When the bond scission of adsorbed SiH2Cl that gives SiH2* and Cl* on molybdenum (321) is calculated with rev-vdW-DF2 (remark: not checked against measurements), the reaction energy (each species adsorbed separately) is -1.09 eV.
When the bond scission of adsorbed CH2N that gives HCN* and H* on ruthenium (10-11) is calculated with optB88-vdW//rev-vdW-DF2 (remark: not checked against measurements), the reaction energy (each species adsorbed separately) is -0.19 eV.
When CHCHO(ads) → HCO(ads) + CH(ads) on Rh(111) is calculated with RPBE//rev-vdW-DF2 (remark: not checked against measurements), the reaction energy (each species adsorbed separately) is -0.26 eV.
We ran rev-vdW-DF2//r2SCAN+rVV10 on the reaction Ru(EtCp)2 → Ru(EtCp)* + EtCp* (Ru(EtCp)2 = bis(ethylcyclopentadienyl)ruthenium) on W (110), bare (1.13 nm² surface unit cell) (remark: not checked against measurements) and found that its reaction energy (from the separated reactants to the adsorbed products) is -3.70 eV.
We ran rev-vdW-DF2//r2SCAN+rVV10 on the reaction [C2H3O2]* + Ru(cymene)(chd) → [C2H3O2]Ru(cymene)* + chd (Ru(cymene)(chd) = (1,3-cyclohexadiene)(p-cymene)ruthenium) at a full inhibitor layer of acetic acid (bound by AcOH + OH* → C2H3O2* + H2O; 3.4 per nm²), less one molecule per cell, on amorphous SiO2 with 4.1 OH/nm² (1.45 nm² surface unit cell) (remark: not checked against measurements; one patch of a glass that a learned potential made; the slab has a lower form) and found that its reaction energy (from the separated reactants to the separated products) is 1.59 eV.
When the reaction Co(Me-amd)* → Co(CH3NC(CH3)NCH2)* + H* on Co/Si-terminated CoSi(100) (Me-amd: N,N'-dimethylacetamidinate) is calculated with optB88-vdW//rev-vdW-DF2 (remark: this method puts whole depositions too far uphill), the reaction energy (each species adsorbed separately) is 0.58 eV.